{"compound": "monoclinic ZrO2", "space_group": "P21/c", "system": "Ga on Zr's site next to Sc on Zr's site, charge -1, spin 1/2, about C1 symmetry, nucleus: Zr with 7 O at 2.05 to 2.28 Å, 2.28 Å from the atom with the most spin", "method": "DD-PBE0 on HSE06 geometries", "remark": "this charge is never the stable one", "⁹¹Zr quadrupole coupling constant C_Q [MHz]": -38.0, "net spin within the atom's Voronoi cell [electrons]": -0.012}
{"compound": "gaseous CrCl4", "system": "name: chromium tetrachloride", "method": "G0W0@ωB97X-D3(BJ)//ωB97X-D3(BJ)", "remark": "not checked against measurements", "binding energy of occupied level 7 counted down from the HOMO, degenerate levels counted once [eV]": 14.4, "binding energy of occupied level 8 counted down from the HOMO, degenerate levels counted once [eV]": 14.4, "binding energy of occupied level 9 counted down from the HOMO, degenerate levels counted once [eV]": 25.4, "binding energy of occupied level 10 counted down from the HOMO, degenerate levels counted once [eV]": 25.8}
{"compound": "AlH(CH3)2* ⟶ AlH(CH3)* + CH3* on Al/Sc-terminated Al3Sc(111) with a prior CH3 areal density of 8.6 per nm²", "system": "in-plane cell area 1.16 nm²", "method": "harmonic transition-state theory on rev-vdW-DF2", "remark": "this method missed its lab check on clean surfaces' barriers", "log10(k_1/s⁻¹), forward step, T = 200 °C": -6.2, "log10(k_1/s⁻¹), forward step, T = 300 °C": -3.3, "log10(k_1/s⁻¹), forward step, T = 400 °C": -1.3, "decadic logarithm of the reactive sticking coefficient at 300 °C in the absence of blocking by the layer": -15.5}
{"compound": "Pd atom dissolved interstitially in amorphous MoN", "system": "geometry-optimized from the largest cavities, site average", "method": "r2SCAN meta-GGA", "remark": "a learned potential made the glass", "Bader partial charge of palladium at the transition state of the lowest-activation-energy hop [e]": 0.06, "Bader volume of Pd at the saddle point of the lowest-barrier hop [Å³]": 15.9, "local magnetic moment of Pd at the transition state of the lowest-barrier jump [μ_B]": 0, "distance between Pd and the closest neighboring atom at the saddle point of the lowest-barrier jump [Å]": 2.06}
{"compound": "InAl3P4", "space_group": "P-43m", "system": "interstitial Ru, alloy with an ordered atomic arrangement", "method": "r2SCAN meta-GGA", "remark": "the spin is unsure; a lower state may be missing", "no. of unpaired e⁻ (charge +2)": 0.0, "no. of unpaired e⁻ (charge +1)": 1, "no. of unpaired e⁻ (charge 0)": 2, "no. of unpaired e⁻ (charge -1)": 1, "no. of unpaired e⁻ (charge -2)": 0.0, "m_loc(Ru), q = +1, PAW-sphere projection [μ_B]": 0.72}
{"compound": "Hf(NH2)Cp2 adsorbed on Hf/N-terminated HfN(100)", "method": "optB88-vdW//rev-vdW-DF2", "remark": "the same calculation in rev-vdW-DF2 missed its lab check", "formation energy relative to Hf(s), CH4(g), NH3(g) and H2(g) [eV]": 6.99}
{"compound": "H-capped Ge(100)-(2×1) dimer surface, one H per dimer atom, after Br substitution of 3.1 H per square nanometre", "system": "surface area of 1.28 nm² per cell", "method": "HSE06//r2SCAN+rVV10", "remark": "r2SCAN+rVV10 missed its lab check on level shifts", "vacuum-referenced VBM of the slab's upper half [eV]": -6.04, "conduction band minimum of the slab's upper half relative to vacuum [eV]": -4.26}
{"compound": "protonolysis reaction Al(C2H5)2I(g) + HI(g) → Al(C2H5)I2(g) + C2H6(g)", "method": "transition-state theory with Eckart tunneling on CCSD(T)//ωB97X-D3(BJ)", "remark": "the same calculation in ωB97M-V missed its lab check on rates; its basis overbinds saddles with such heavy atoms, so the barrier is probably too low", "common logarithm of the high-pressure limiting rate coefficient in cm³ molecule⁻¹ s⁻¹ at 100 °C": -14.9, "common logarithm of the high-pressure limiting rate coefficient in cm³ molecule⁻¹ s⁻¹ at 200 °C": -14.6, "common logarithm of the high-pressure limiting rate coefficient in cm³ molecule⁻¹ s⁻¹ at 300 °C": -14.4, "common logarithm of the high-pressure limiting rate coefficient in cm³ molecule⁻¹ s⁻¹ at 400 °C": -14.2}
{"compound": "hydroxylated wurtzite ZnO(0001), with 5.6 bridging OH per nm²", "system": "O atom (in C9H21O3Ti; bonded to C and Ti, and to Zn of the surface) of the adsorbed product of the step O-H* + Ti(OiPr)4 → O-Ti(OiPr)3* + iPrOH, coverage 0.92 per nm²", "method": "r2SCAN on r2SCAN+rVV10 geometries", "remark": "the slab has an unscreened polarization field; the product may have lower forms", "O Bader charge (ground state) [e]": -1.21, "net Bader charge of the core-ionized oxygen atom, core-hole charge included [e]": -0.73, "increase in the adsorbate's Bader electron population with the core hole (an overestimate of the charge transfer)": 0.22}
{"compound": "amorphous In-Ga oxide (In:Ga = 3:1)", "system": "In atom (with a share of the trapped electrons; neighbours O at 2.11, 2.13, 2.16 and 2.40 Å; nearest metal In at 2.86 Å; 1.75 Å from the defect) at an O vacancy with one H 3.2 Å away (charge -1; as H on metal; the missing O was bonded to 4 In; the metals nearest to the vacant site are In at 1.8 Å, In at 1.8 Å, In at 2.4 Å, In at 3.8 Å and In at 3.8 Å)", "method": "HSE06 on r2SCAN geometries", "remark": "such values missed their lab check, which had only other elements; a learned potential made the glass; metals trap two of the electrons, and in HSE06 such forms are almost never as stable as charge +1", "¹¹⁵In NQCC (C_Q) [MHz]": -348, "asymmetry η_Q of the quadrupole coupling tensor": 0.68}
{"compound": "gallium mononitride", "system": "defect pair of Li at the Ga position and Mn at the Ga position, Q = +1, S = 1/2, point group ~Cs", "method": "r2SCAN on HSE06 geometries", "remark": "the ground state is unsure; may not be the lowest state of this charge; may be spin-contaminated", "total gallium spin population [electrons]": 0.13, "total lithium spin population [electrons]": -0.01, "total manganese spin population [electrons]": 1.94, "total nitrogen spin population [electrons]": -1.05}
{"compound": "Ti(cyclo[CCHCHCHCH]) adsorbed on Si/Ti-terminated Ti5Si3(0001)", "method": "RPBE//rev-vdW-DF2", "remark": "the same calculation in rev-vdW-DF2 missed its lab check; the program warned about an electronic state", "formation energy w.r.t. Ti(s) + CH4(g) + H2(g) [eV]": 5.41}
{"compound": "low-density amorphous structure of InGaZnO4 at 5.53 grams per cubic centimetre", "system": "O atom (bonded to 1 In and 2 Ga; 2.53 Å from the defect) at an O vacancy (charge 0; the missing O was bonded to 2 In and 2 Ga; nearest metals Ga at 1.8 Å, In at 1.9 Å, Ga at 2.4 Å, In at 2.6 Å and Ga at 3.4 Å)", "method": "r2SCAN meta-GGA", "remark": "such values missed their lab check; a learned potential made the glass", "nuclear quadrupole coupling constant C_Q of ¹⁷O [MHz]": 4.34, "asymmetry η_Q of the quadrupole coupling tensor": 0.53}
{"compound": "amorphous phase of In-Ga-Zn-O with 1:1:2 cation stoichiometry", "system": "O atom (bonded to 3 In; to 4 In without the defect; 3.74 Å from the defect) at interstitial H (charge +1; as a hydroxyl; nearest metals Ga at 2.4 Å, Zn at 2.5 Å, Ga at 2.7 Å, Zn at 2.8 Å and In at 2.9 Å)", "method": "LAK on r2SCAN geometries", "remark": "such values missed their lab check; a learned potential made the glass", "nuclear quadrupole coupling constant C_Q of ¹⁷O [MHz]": -3.43}
{"compound": "the aqueous cleavage of the Si-O bond of Si(NH2)(OH)2-OSiH3 (a cluster model of silicon oxynitride) by H3PO4 with H3O⁺", "system": "3 further explicit waters, etchant at 1 mol/L, its parts already together, associative path", "method": "PBE0-D3(BJ)/SMD//B3LYP-D4", "remark": "this method missed its lab check", "relative free energy of the product complex (PC) at 25 °C, with the sum of the isolated reactants set to zero [kJ mol⁻¹]": -5.0}
{"compound": "reaction Ir(Cp)* + O* → Ir* + cyclo[CH(O)CHCHCHCH]* on Ir(100)", "method": "harmonic transition-state theory on rev-vdW-DF2", "remark": "this method missed its lab check on barriers; the saddle is only one stage's, and another may be higher; DFT didn't follow the whole path; the saddle is mainly another motion than the bond's breaking", "log10 of the site-normalized forward rate constant in s⁻¹ at unit coverages, 200 °C": -8.4, "log10 of the site-normalized forward rate constant in s⁻¹ at unit coverages, 300 °C": -5.0, "log10 of the site-normalized forward rate constant in s⁻¹ at unit coverages, 400 °C": -2.5, "log10 of the reverse rate constant in s⁻¹ at 300 °C, per site at unit coverages": 2.2}